Calculated properties

| Crystal | Symmetry | System | Theory | Remark | Surface energy [J/m²] |
|---|---|---|---|---|---|
| Ge1 Nb2 V3 (112̄3) surface | R3̄m, rhombohedral | - | DFT-PBEsol | - | 2.51 |
| Ba2 O6 Te1 Zn1 (100) surface | Fm3̄m, cubic | - | r2SCAN+rVV10 | - | 1.42 |
| Zn2Ti3O8 | Cmce | (131) surface | DFT (r2SCAN) | perhaps lowered by a distortion | 0.83 |
| As1 Cs1 Te1 (130) surface | I4̄, tetragonal | - | r2SCAN+rVV10 | - | 0.15 |
| Al1 W3 (321) surface | Pm3̄n, cubic | - | DFT (r2SCAN) | - | 3.33 |
| Co6 Pd1 Pt1 (331) surface | Fm3̄m, cubic | - | DFT (r2SCAN) | - | 2.25 |
| Al4 Si1 W2 (201̄) surface | C2/m, monoclinic | - | DFT (r2SCAN) | - | 1.94 |
| As4 Te4 (101) surface | P2₁/c, monoclinic | - | r2SCAN+rVV10 | perhaps lowered by a distortion | 0.20 |
| Cl5 Cs3 Mn1 (111) surface | I4/mcm, tetragonal | - | r2SCAN+U+rVV10 | - | 0.30 |
| O1 Sc3 Zr1 (201̄) surface | Cm, monoclinic | - | DFT (r2SCAN) | - | 1.46 |
| Ca1 N1 Pm2 Tl1 (100) surface | P4/mmm, tetragonal | - | r2SCAN+rVV10 | - | 1.19 |
| B2 Mn1 Mo1 Nb1 (101) surface | P4/mbm, tetragonal | - | DFT (r2SCAN) | - | 2.96 |
| Fe1 Na1 Se2 (415̄0) surface | R3, rhombohedral | - | r2SCAN+rVV10 | - | 0.49 |
| Co3 Mn1 Sc2 (101̄0) surface | P6₃/mmc, hexagonal | - | r2SCAN+rVV10 | - | 2.21 |
| B3 Co3 Ni4 (101̄1) surface | P6₃mc, hexagonal | - | DFT-PBEsol | - | 2.85 |
| Cu1 Hf1 Pt1 (011) surface | Cmcm, orthorhombic | - | DFT (r2SCAN) | - | 1.90 |
| B1 Co2 Fe1 (021) surface | Pnma, orthorhombic | - | DFT (r2SCAN) | - | 2.74 |
| Bi1 Nb6 Sb1 (201) surface | Pm3̄, cubic | - | DFT (r2SCAN) | - | 2.01 |
| LiYZn2S4 | P-3m1 | (0001) surface | r2SCAN+rVV10 | - | 0.49 |
| Al1 B12 La3 Mn3 Si4 Sr1 (011̄) surface | P1, triclinic | - | DFT (r2SCAN) | - | 1.33 |
| Bi1 In1 Te3 (101) surface | P2₁/m, monoclinic | - | r2SCAN+rVV10 | - | 0.08 |
| Al5 Be4 Ni3 O16 (102) surface | P1, triclinic | - | DFT (r2SCAN) | - | 1.89 |
| Be1 Ni1 W1 (112) surface | Pnma, orthorhombic | no spin | DFT (r2SCAN) | - | 3.20 |
| Li2Sn3S4 | R-3m | (10-11) surface | r2SCAN+rVV10 | - | 0.11 |